Calculated properties

Hg<sub>x</sub>Mg<sub>1−x</sub>S (x = 0.1875)/MgS<sub>0.1875</sub>Se<sub>0.75</sub>Te<sub>0.0625</sub> heterojunction, strained to Zn<sub>0.625</sub>Cd<sub>0.375</sub>Se (001) by HSE06 with spin–orbit coupling -> CBO (MgS<sub>0.1875</sub>Se<sub>0.75</sub>Te<sub>0.0625</sub> relative to Hg<sub>0.1875</sub>Mg<sub>0.8125</sub>S) 0.628 eV, VBO (Hg<sub>0.1875</sub>Mg<sub>0.8125</sub>S relative to MgS<sub>0.1875</sub>Se<sub>0.75</sub>Te<sub>0.0625</sub>) -0.476 eV, computed band gap E<sub>g</sub> of Hg<sub>0.1875</sub>Mg<sub>0.8125</sub>S 3.10 eV, computed band gap E<sub>g</sub> of MgS<sub>0.1875</sub>Se<sub>0.75</sub>Te<sub>0.0625</sub> 3.25 eV
GaAs<sub>1−x</sub>Sb<sub>x</sub> (x = 0.4375)/InP heterojunction, strained to InP (001) by HSE06 with spin–orbit coupling -> CBO (InP relative to GaAs<sub>0.5625</sub>Sb<sub>0.4375</sub>) -0.0937 eV, VBO (GaAs<sub>0.5625</sub>Sb<sub>0.4375</sub> relative to InP) 0.787 eV, computed band gap E<sub>g</sub> of GaAs<sub>0.5625</sub>Sb<sub>0.4375</sub> 0.690 eV, computed band gap E<sub>g</sub> of InP 1.38 eV
In<sub>0.5625</sub>Al<sub>0.375</sub>Ga<sub>0.0625</sub>As/GaAs<sub>1−x</sub>Sb<sub>x</sub> (x = 0.9375) heterojunction, strained to InP (001) by HSE06 with spin–orbit coupling -> CBO (GaAs<sub>0.0625</sub>Sb<sub>0.9375</sub> relative to In<sub>0.5625</sub>Al<sub>0.375</sub>Ga<sub>0.0625</sub>As) 0.500 eV, VBO (In<sub>0.5625</sub>Al<sub>0.375</sub>Ga<sub>0.0625</sub>As relative to GaAs<sub>0.0625</sub>Sb<sub>0.9375</sub>) -0.984 eV, computed band gap E<sub>g</sub> of In<sub>0.5625</sub>Al<sub>0.375</sub>Ga<sub>0.0625</sub>As 1.17 eV, computed band gap E<sub>g</sub> of GaAs<sub>0.0625</sub>Sb<sub>0.9375</sub> 0.688 eV
In<sub>0.5625</sub>Al<sub>0.0625</sub>Ga<sub>0.375</sub>As/In<sub>0.25</sub>Ga<sub>0.75</sub>As<sub>0.75</sub>Sb<sub>0.25</sub> heterojunction, strained to InP (001) by HSE06 with spin–orbit coupling -> CBO (In<sub>0.25</sub>Ga<sub>0.75</sub>As<sub>0.75</sub>Sb<sub>0.25</sub> relative to In<sub>0.5625</sub>Al<sub>0.0625</sub>Ga<sub>0.375</sub>As) 0.138 eV, VBO (In<sub>0.5625</sub>Al<sub>0.0625</sub>Ga<sub>0.375</sub>As relative to In<sub>0.25</sub>Ga<sub>0.75</sub>As<sub>0.75</sub>Sb<sub>0.25</sub>) -0.295 eV, computed band gap E<sub>g</sub> of In<sub>0.5625</sub>Al<sub>0.0625</sub>Ga<sub>0.375</sub>As 0.691 eV, computed band gap E<sub>g</sub> of In<sub>0.25</sub>Ga<sub>0.75</sub>As<sub>0.75</sub>Sb<sub>0.25</sub> 0.534 eV
Zn<sub>x</sub>Cd<sub>1−x</sub>Se (x = 0.4375)/Hg<sub>0.375</sub>Zn<sub>0.625</sub>S<sub>0.3125</sub>Te<sub>0.6875</sub> heterojunction, strained to Zn<sub>0.4375</sub>Cd<sub>0.5625</sub>Se (001) by HSE06 with spin–orbit coupling -> CBO (Hg<sub>0.375</sub>Zn<sub>0.625</sub>S<sub>0.3125</sub>Te<sub>0.6875</sub> relative to Zn<sub>0.4375</sub>Cd<sub>0.5625</sub>Se) 3e-05 eV, VBO (Zn<sub>0.4375</sub>Cd<sub>0.5625</sub>Se relative to Hg<sub>0.375</sub>Zn<sub>0.625</sub>S<sub>0.3125</sub>Te<sub>0.6875</sub>) -0.840 eV, computed band gap E<sub>g</sub> of Zn<sub>0.4375</sub>Cd<sub>0.5625</sub>Se 1.69 eV, computed band gap E<sub>g</sub> of Hg<sub>0.375</sub>Zn<sub>0.625</sub>S<sub>0.3125</sub>Te<sub>0.6875</sub> 0.849 eV
In<sub>0.5625</sub>Al<sub>0.125</sub>Ga<sub>0.3125</sub>As/GaAs<sub>1−x</sub>Sb<sub>x</sub> (x = 0.4375) heterojunction, strained to InP (001) by HSE06 with spin–orbit coupling -> CBO (GaAs<sub>0.5625</sub>Sb<sub>0.4375</sub> relative to In<sub>0.5625</sub>Al<sub>0.125</sub>Ga<sub>0.3125</sub>As) 0.327 eV, VBO (In<sub>0.5625</sub>Al<sub>0.125</sub>Ga<sub>0.3125</sub>As relative to GaAs<sub>0.5625</sub>Sb<sub>0.4375</sub>) -0.408 eV, computed band gap E<sub>g</sub> of In<sub>0.5625</sub>Al<sub>0.125</sub>Ga<sub>0.3125</sub>As 0.771 eV, computed band gap E<sub>g</sub> of GaAs<sub>0.5625</sub>Sb<sub>0.4375</sub> 0.690 eV
InP/Zn<sub>x</sub>Cd<sub>1−x</sub>Se (x = 0.5) heterojunction, strained to InP (110) by HSE06 with spin–orbit coupling (remark: this method failed a lab check: barrier for electrons) -> CBO (Zn<sub>0.5</sub>Cd<sub>0.5</sub>Se relative to InP) -0.0670 eV
In<sub>0.375</sub>Ga<sub>0.625</sub>As<sub>0.625</sub>P<sub>0.375</sub>/In<sub>0.5625</sub>Al<sub>0.3125</sub>Ga<sub>0.125</sub>P heterojunction, strained to GaAs (001) by HSE06 with spin–orbit coupling -> CBO (In<sub>0.5625</sub>Al<sub>0.3125</sub>Ga<sub>0.125</sub>P relative to In<sub>0.375</sub>Ga<sub>0.625</sub>As<sub>0.625</sub>P<sub>0.375</sub>) 0.423 eV, VBO (In<sub>0.375</sub>Ga<sub>0.625</sub>As<sub>0.625</sub>P<sub>0.375</sub> relative to In<sub>0.5625</sub>Al<sub>0.3125</sub>Ga<sub>0.125</sub>P) 0.539 eV, computed band gap E<sub>g</sub> of In<sub>0.375</sub>Ga<sub>0.625</sub>As<sub>0.625</sub>P<sub>0.375</sub> 1.25 eV, computed band gap E<sub>g</sub> of In<sub>0.5625</sub>Al<sub>0.3125</sub>Ga<sub>0.125</sub>P 2.21 eV
In<sub>0.5</sub>Ga<sub>0.5</sub>As<sub>0.9375</sub>Sb<sub>0.0625</sub>/Al<sub>0.75</sub>Ga<sub>0.25</sub>As<sub>0.5</sub>Sb<sub>0.5</sub> heterojunction, strained to InP (001) by HSE06 with spin–orbit coupling -> CBO (Al<sub>0.75</sub>Ga<sub>0.25</sub>As<sub>0.5</sub>Sb<sub>0.5</sub> relative to In<sub>0.5</sub>Ga<sub>0.5</sub>As<sub>0.9375</sub>Sb<sub>0.0625</sub>) 0.982 eV, VBO (In<sub>0.5</sub>Ga<sub>0.5</sub>As<sub>0.9375</sub>Sb<sub>0.0625</sub> relative to Al<sub>0.75</sub>Ga<sub>0.25</sub>As<sub>0.5</sub>Sb<sub>0.5</sub>) 0.0131 eV, computed band gap E<sub>g</sub> of In<sub>0.5</sub>Ga<sub>0.5</sub>As<sub>0.9375</sub>Sb<sub>0.0625</sub> 0.562 eV, computed band gap E<sub>g</sub> of Al<sub>0.75</sub>Ga<sub>0.25</sub>As<sub>0.5</sub>Sb<sub>0.5</sub> 1.56 eV
In<sub>0.5625</sub>Al<sub>0.0625</sub>Ga<sub>0.375</sub>As/In<sub>x</sub>Al<sub>1−x</sub>As (x = 0.5625) heterojunction, strained to InP (001) by HSE06 with spin–orbit coupling -> CBO (In<sub>0.5625</sub>Al<sub>0.4375</sub>As relative to In<sub>0.5625</sub>Al<sub>0.0625</sub>Ga<sub>0.375</sub>As) 0.408 eV, VBO (In<sub>0.5625</sub>Al<sub>0.0625</sub>Ga<sub>0.375</sub>As relative to In<sub>0.5625</sub>Al<sub>0.4375</sub>As) 0.193 eV, computed band gap E<sub>g</sub> of In<sub>0.5625</sub>Al<sub>0.0625</sub>Ga<sub>0.375</sub>As 0.691 eV, computed band gap E<sub>g</sub> of In<sub>0.5625</sub>Al<sub>0.4375</sub>As 1.29 eV
Si<sub>1−x</sub>Ge<sub>x</sub> (x = 0.40625)/Si heterojunction, strained to Si (001) by HSE06 with spin–orbit coupling -> CBO (Si relative to Si<sub>0.59375</sub>Ge<sub>0.40625</sub>) -0.137 eV, VBO (Si<sub>0.59375</sub>Ge<sub>0.40625</sub> relative to Si) 0.429 eV, computed band gap E<sub>g</sub> of Si<sub>0.59375</sub>Ge<sub>0.40625</sub> 0.831 eV, computed band gap E<sub>g</sub> of Si 1.12 eV
In<sub>x</sub>Ga<sub>1−x</sub>As (x = 0.3125)/Al<sub>0.5</sub>Ga<sub>0.5</sub>As<sub>0.5</sub>Sb<sub>0.5</sub> heterojunction, strained to In<sub>0.375</sub>Al<sub>0.625</sub>As (001) by HSE06 with spin–orbit coupling -> CBO (Al<sub>0.5</sub>Ga<sub>0.5</sub>As<sub>0.5</sub>Sb<sub>0.5</sub> relative to In<sub>0.3125</sub>Ga<sub>0.6875</sub>As) 0.941 eV, VBO (In<sub>0.3125</sub>Ga<sub>0.6875</sub>As relative to Al<sub>0.5</sub>Ga<sub>0.5</sub>As<sub>0.5</sub>Sb<sub>0.5</sub>) -0.204 eV, computed band gap E<sub>g</sub> of In<sub>0.3125</sub>Ga<sub>0.6875</sub>As 0.719 eV, computed band gap E<sub>g</sub> of Al<sub>0.5</sub>Ga<sub>0.5</sub>As<sub>0.5</sub>Sb<sub>0.5</sub> 1.46 eV
Zn<sub>x</sub>Cd<sub>1−x</sub>Se (x = 0.6875)/Zn<sub>0.5625</sub>Mg<sub>0.4375</sub>Se<sub>0.75</sub>Te<sub>0.25</sub> heterojunction, strained to Zn<sub>0.75</sub>Cd<sub>0.25</sub>Se (001) by HSE06 with spin–orbit coupling -> CBO (Zn<sub>0.5625</sub>Mg<sub>0.4375</sub>Se<sub>0.75</sub>Te<sub>0.25</sub> relative to Zn<sub>0.6875</sub>Cd<sub>0.3125</sub>Se) 0.539 eV, VBO (Zn<sub>0.6875</sub>Cd<sub>0.3125</sub>Se relative to Zn<sub>0.5625</sub>Mg<sub>0.4375</sub>Se<sub>0.75</sub>Te<sub>0.25</sub>) -0.131 eV, computed band gap E<sub>g</sub> of Zn<sub>0.6875</sub>Cd<sub>0.3125</sub>Se 1.91 eV, computed band gap E<sub>g</sub> of Zn<sub>0.5625</sub>Mg<sub>0.4375</sub>Se<sub>0.75</sub>Te<sub>0.25</sub> 2.32 eV
In0.5625Ga0.4375As/AlAs0.375Sb0.625 on In0.625Al0.375As(001) by HSE06 with spin–orbit coupling -> CBO (AlAs<sub>0.375</sub>Sb<sub>0.625</sub> relative to In<sub>0.5625</sub>Ga<sub>0.4375</sub>As) 1.00 eV, VBO (In<sub>0.5625</sub>Ga<sub>0.4375</sub>As relative to AlAs<sub>0.375</sub>Sb<sub>0.625</sub>) -0.0557 eV, computed band gap E<sub>g</sub> of In<sub>0.5625</sub>Ga<sub>0.4375</sub>As 0.540 eV, computed band gap E<sub>g</sub> of AlAs<sub>0.375</sub>Sb<sub>0.625</sub> 1.48 eV
GaAs0.375Sb0.625/AlAs on In0.625Al0.375P(110) by HSE06 with spin–orbit coupling -> CBO (AlAs relative to GaAs<sub>0.375</sub>Sb<sub>0.625</sub>) 0.0610 eV, VBO (GaAs<sub>0.375</sub>Sb<sub>0.625</sub> relative to AlAs) 1.31 eV, computed band gap E<sub>g</sub> of GaAs<sub>0.375</sub>Sb<sub>0.625</sub> 0.578 eV, computed band gap E<sub>g</sub> of AlAs 1.95 eV
GaSb/In0.625Al0.125Ga0.25As on In0.55Ga0.45As(001) by HSE06 with spin–orbit coupling -> CBO (In<sub>0.625</sub>Al<sub>0.125</sub>Ga<sub>0.25</sub>As relative to GaSb) -0.799 eV, VBO (GaSb relative to In<sub>0.625</sub>Al<sub>0.125</sub>Ga<sub>0.25</sub>As) 0.878 eV, computed band gap E<sub>g</sub> of GaSb 0.650 eV, computed band gap E<sub>g</sub> of In<sub>0.625</sub>Al<sub>0.125</sub>Ga<sub>0.25</sub>As 0.729 eV
In0.5Ga0.5As/In0.375Al0.625As on InP(001) by HSE06 with spin–orbit coupling -> CBO (In<sub>0.375</sub>Al<sub>0.625</sub>As relative to In<sub>0.5</sub>Ga<sub>0.5</sub>As) 0.667 eV, VBO (In<sub>0.5</sub>Ga<sub>0.5</sub>As relative to In<sub>0.375</sub>Al<sub>0.625</sub>As) 0.292 eV, computed band gap E<sub>g</sub> of In<sub>0.5</sub>Ga<sub>0.5</sub>As 0.652 eV, computed band gap E<sub>g</sub> of In<sub>0.375</sub>Al<sub>0.625</sub>As 1.61 eV
In0.875Ga0.125As/Al0.4375Ga0.5625As0.4375Sb0.5625 on In0.375Al0.625As(001) by HSE06 with spin–orbit coupling -> CBO (Al<sub>0.4375</sub>Ga<sub>0.5625</sub>As<sub>0.4375</sub>Sb<sub>0.5625</sub> relative to In<sub>0.875</sub>Ga<sub>0.125</sub>As) 1.11 eV, VBO (In<sub>0.875</sub>Ga<sub>0.125</sub>As relative to Al<sub>0.4375</sub>Ga<sub>0.5625</sub>As<sub>0.4375</sub>Sb<sub>0.5625</sub>) -0.177 eV, computed band gap E<sub>g</sub> of In<sub>0.875</sub>Ga<sub>0.125</sub>As 0.376 eV, computed band gap E<sub>g</sub> of Al<sub>0.4375</sub>Ga<sub>0.5625</sub>As<sub>0.4375</sub>Sb<sub>0.5625</sub> 1.31 eV
Zn<sub>x</sub>Cd<sub>1−x</sub>Se (x = 0.25)/Cd<sub>0.625</sub>Mg<sub>0.375</sub>S<sub>0.5625</sub>Se<sub>0.4375</sub> heterojunction, strained to Zn<sub>0.25</sub>Cd<sub>0.75</sub>Se (001) by HSE06 with spin–orbit coupling -> CBO (Cd<sub>0.625</sub>Mg<sub>0.375</sub>S<sub>0.5625</sub>Se<sub>0.4375</sub> relative to Zn<sub>0.25</sub>Cd<sub>0.75</sub>Se) 0.351 eV, VBO (Zn<sub>0.25</sub>Cd<sub>0.75</sub>Se relative to Cd<sub>0.625</sub>Mg<sub>0.375</sub>S<sub>0.5625</sub>Se<sub>0.4375</sub>) 0.484 eV, computed band gap E<sub>g</sub> of Zn<sub>0.25</sub>Cd<sub>0.75</sub>Se 1.54 eV, computed band gap E<sub>g</sub> of Cd<sub>0.625</sub>Mg<sub>0.375</sub>S<sub>0.5625</sub>Se<sub>0.4375</sub> 2.37 eV
In<sub>0.25</sub>Ga<sub>0.75</sub>As<sub>0.125</sub>Sb<sub>0.875</sub>/Al<sub>x</sub>Ga<sub>1−x</sub>Sb (x = 0.875) heterojunction, strained to GaSb (001) by HSE06 with spin–orbit coupling -> CBO (Al<sub>0.875</sub>Ga<sub>0.125</sub>Sb relative to In<sub>0.25</sub>Ga<sub>0.75</sub>As<sub>0.125</sub>Sb<sub>0.875</sub>) 0.661 eV, VBO (In<sub>0.25</sub>Ga<sub>0.75</sub>As<sub>0.125</sub>Sb<sub>0.875</sub> relative to Al<sub>0.875</sub>Ga<sub>0.125</sub>Sb) 0.372 eV, computed band gap E<sub>g</sub> of In<sub>0.25</sub>Ga<sub>0.75</sub>As<sub>0.125</sub>Sb<sub>0.875</sub> 0.361 eV, computed band gap E<sub>g</sub> of Al<sub>0.875</sub>Ga<sub>0.125</sub>Sb 1.39 eV
β-(Al<sub>x</sub>Ga<sub>1−x</sub>)<sub>2</sub>O<sub>3</sub> (x = 0.125)/β-AlGaO<sub>3</sub> heterojunction, strained to β-Al<sub>0.25</sub>Ga<sub>1.75</sub>O<sub>3</sub> (001) by a dielectric-dependent hybrid with spin–orbit coupling -> CBO (β-AlGaO<sub>3</sub> relative to β-Al<sub>0.25</sub>Ga<sub>1.75</sub>O<sub>3</sub>) 0.732 eV, computed band gap E<sub>g</sub> of β-Al<sub>0.25</sub>Ga<sub>1.75</sub>O<sub>3</sub> 5.30 eV, computed band gap E<sub>g</sub> of β-AlGaO<sub>3</sub> 6.11 eV
GaN/In0.0625Al0.9375N on AlN(0001) by HSE06 with spin–orbit coupling -> CBO (In<sub>0.0625</sub>Al<sub>0.9375</sub>N relative to GaN) 0.957 eV, computed band gap E<sub>g</sub> of GaN 3.32 eV, computed band gap E<sub>g</sub> of In<sub>0.0625</sub>Al<sub>0.9375</sub>N 4.97 eV
GaAs<sub>1−x</sub>Sb<sub>x</sub> (x = 0.75)/In<sub>x</sub>Al<sub>1−x</sub>As (x = 0.0625) heterojunction, strained to In<sub>0.3</sub>Ga<sub>0.7</sub>As (110) by HSE06 with spin–orbit coupling -> CBO (In<sub>0.0625</sub>Al<sub>0.9375</sub>As relative to GaAs<sub>0.25</sub>Sb<sub>0.75</sub>) 0.124 eV, VBO (GaAs<sub>0.25</sub>Sb<sub>0.75</sub> relative to In<sub>0.0625</sub>Al<sub>0.9375</sub>As) 1.33 eV, computed band gap E<sub>g</sub> of GaAs<sub>0.25</sub>Sb<sub>0.75</sub> 0.469 eV, computed band gap E<sub>g</sub> of In<sub>0.0625</sub>Al<sub>0.9375</sub>As 1.92 eV
GaN/AlN on Al0.625Ga0.375N(10−10) by HSE06 with spin–orbit coupling -> CBO (AlN relative to GaN) 1.21 eV, computed band gap E<sub>g</sub> of GaN 3.40 eV, computed band gap E<sub>g</sub> of AlN 5.53 eV; vs expt.: the interface of AlN with GaN (zincblende): conduction band offset 1.4 eV (in size, at Gamma point)